DFT-LDA run on Al7P5As2 (R3m), Te substituting for As (site 1 of 2), 1 in 8 (remark: doubtful: it includes the strain energy of another functional's geometry) finished: energy of substitution = 1.1 eV
DFT (PBEsol) run on AlPd4 (001) (P2_13), 6.6 Å thick finished: surface formation energy = 1.8 J/m^2
r²SCAN+rVV10 run on NiCo2HfSi5 (P3m1), Ge dopant on a Si site (site 5 of 5), substitution level 1/20 finished: density of states within about 0.4 eV of the Fermi energy = 0.348 states/eV per atom
HSE06 hybrid DFT run on LaNbO4 (lanthanum niobate) (Cmc2_1), (110) surface, 7.6 Å thick finished: EA = 1.7 eV
DFT (PBEsol) run on ordered Mg0.5Zn0.5Se0.5Te0.5 (R3m), Bi dopant on a Se site, substitution level 1/16 finished: energy of substitution = 3.4 eV
HSE06 hybrid DFT run on ordered CdS0.4Se0.6 (11-20) (R3m), 6.3 Å thick finished: EA = 3.8 eV
HSE06 hybrid DFT run on Pb2SnCd3As3Sb3 (Cm) finished: density of states within about 0.4 eV of the Fermi energy = 0.076 states/eV per atom, alloy formation enthalpy from the R3m parent compounds CdSnAsSb and CdPbAsSb = -0.678 meV atom⁻¹
HISS run on ordered In0.25Ga0.75Se0.75S0.25, neutral S vacancy in a sheet, 48 atoms/cell (remark: doubtful) finished: EA = 4.4 eV
DFT (PBEsol) run on Co4Mn3Si (I4/mmm), As dopant on a Si site, substitution level 1/4 finished: density of states within about 0.4 eV of the Fermi energy = 0.577 states/eV per atom, spin polarization P close to the Fermi level = 79.06 %, net spin magnetisation per cell = 52.97 Bohr magnetons, largest on-site spin moment = 2.921 Bohr magnetons
DFT (PBEsol) run on RbBrCl2 (P6_3/mmc), Se dopant on a Br site, substitution level 1/8 finished: energy of substitution = 1.4 eV
SG4 run on InB4P5 (Cm), neutral antisite In on the P sublattice (next to 3 B), 30-atom host supercell, chemical potentials taken from the elemental phases (remark: doubtful: it includes the strain energy of another functional's geometry) finished: formation enthalpy = 2.9 eV
PBEsol+SOC run on NdNaSe2 (11-20) (R-3m), 4.2 Å thick finished: EA = 4.2 eV